{"formula": "AlB2-type NbB2", "case": "+1% strain applied along the [11-20] axis", "xc": "LDA", "density of states within about 0.2 eV of the Fermi level [states/eV per atom]": 0.335, "mean Fermi velocity [10⁵ m/s]": 8.215}